First-principles data

compound & system & functional & remark & ⁷¹Ga QCC (C_Q) [MHz] \\
\hline
a-InGaZnO₄ (cooling rate 3 K/ps) & Ga atom (bonded to 4 O at 1.84 to 1.90 Å), no defects, quench #5 & LAK on r2SCAN geometries & such values missed their lab check; a learned potential made the glass & 17.8 \\